Simulation summary

## m-HfO2(010) with TiN(001) top and bottom electrodes and 7.5 additional O atoms per nm², O atom (bonded to 1 H at 1.01 Å, 1 Ti at 2.05 Å and 2 Hf at 2.33 to 2.34 Å; bonded to the added H; 2.2 Å into the monoclinic HfO2(010) from the electrode's outer plane) at H on O's site (2.0 Å into the monoclinic HfO2(010) from the electrode's outer plane) in a stack
LAK ΔSCF on r2SCAN geometries results
remark: atoms' shifts narrowly missed their lab check; one small model of the interface; includes a wider rearrangement of the stack; atoms move off their sites; the shift's zero is unsure by a few tenths of an eV
O 1s core-level shift relative to the mean binding energy 3 to 5.5 Å from the metal in defect-free monoclinic HfO2(010): 0.48 eV

## non-crystalline In–Ga–Zn oxide with [In]:[Ga]:[Zn] = 5:1:6, O atom (neighbours Zn at 1.96 Å (which has 4 O), Zn at 2.00 Å (4 O), In at 2.14 Å (5 O), In at 2.35 Å (6 O)), defect-free quenched configuration #5
r2SCAN ΔSCF results
remark: not checked against measurements; a learned potential made the glass
O 1s XPS binding energy shift vs. the mean over O atoms in the defect-free film: 0.06 eV